DFT results

Task: estimate the DFT-r2SCAN result for Fe solute in molybdenum monocarbide (MoC) (space group P-6m2) (rich limits set by the pure elements or spontaneous vacancies, ignoring other compounds) (remark: this method missed its lab check; this route is in doubt).
Answer: activation energy for C-vacancy-mediated diffusion at equilibrium under Mo-rich conditions, referenced to the most stable site 6.24 eV and equilibrium activation energy Q for diffusion via C vacancies in the C-rich limit, measured from its lowest-energy site 7.52 eV